Q: What does PBEsol give for Ba₂Au₃ (space group #166)?
A: The lowest zone-centre optic mode frequency (negative when imaginary) is 39.86 cm^-1.

Task: estimate the HSE06 result for a neutral N-site vacancy (next to 6 Ti) in Ti₄NbCN₄ (space group #139) (50-atom cell).
Answer: N(E) within ~0.4 eV of E_F 0.329 states/eV per atom

Task: estimate the HSE06 result for Ba₅Ta₄O₁₅ (space group #164).
Answer: calculated energy band gap 4.59 eV
Measurements on it find an optical gap of 3.97 eV (hexagonal layered perovskite, powder, 298 K, UV-vis diffuse reflectance).

Q: What does HSE12s give for a two-dimensional crystal of WMo₂S₅Te (space group #8) (2 layers) (remark: doubtful)?
A: The ionisation energy is 4.72 eV.